HSE06 run on In4AlP3As2 [Imm2] finished: calculated E_gap = 1.2 eV
PET-OMat-S (machine-learned potential) run on intermetallic CoNiAl2 [I4/mmm, #139] finished: average volume per atom = 12 Å³ per atom
MS-PBEl run on TiNbNiAl5 [P2] (remark: doubtful: it includes the strain energy of another functional's geometry) finished: ΔEf = -0.3 eV per atom
PBEsol+DMFT run on CV2 [P-3m1], +1% biaxial strain in the (11-20) plane finished: long-time d-shell moment in the paramagnet (maximum over sites) = 0.121 μB, largest instantaneous d-shell magnetic moment = 1.774 μB, QP mass enhancement = 1.218
PBEsol run on BaPbSn2O6 (barium lead tin oxide) [Pmm2, #25], -4.5% isotropic strain within the (010) plane finished: average volume per atom = 13 Å³ per atom
r2SCAN run on InCd2Ag3Ba3Ge6 [F222, #22] finished: ΔEf = -0.4 eV per atom
PBEsol run on intermetallic LaCe2In2 [Imm2, #44], +1.6% strain along the [100] axis, no transverse cell relaxation finished: D(E) averaged from about 0.2 eV below to about 0.2 eV above EF = 2.524 states/eV per atom, degree of spin polarisation around EF = 62.05 %, maximum local spin moment = 0.701 μB, E(ε) − E(0) = 1.286 meV atom⁻¹, uniaxial stress σ (positive in tension) = 0.997 GPa
evGW0@r2SCAN run on ordered W0.75Mo0.25O3 [I4mm, #107], +1.2% uniaxial strain parallel to [100] finished: calculated E_gap = 1.1 eV
LDA run on Sc8AsP3Te4 [R-3m], on the lattice of Sc8AsP3Se4 finished: D(E) averaged from about 0.4 eV below to about 0.4 eV above EF = 0.396 states/eV per atom
rev-vdW-DF2 run on Na2PdBr6 (sodium palladium bromide) [R-3, #148] finished: Hill-averaged shear modulus GH = 8.15 GPa, polycrystalline Young's modulus (Hill) = 21.05 GPa, second-order elastic constant C11 = 32.73 GPa, second-order elastic constant C12 = 12.97 GPa, second-order elastic constant C13 = 11.30 GPa
TM run on CuPbOS [P4/nmm] (remark: doubtful: it includes the strain energy of another functional's geometry) finished: ΔEf = -0.4 eV per atom
TASK run on 1:2 ordered perovskite barium magnesium tantalum oxide (remark: doubtful) finished: hole effective mass mh* harmonically averaged over directions = 1.351 m_e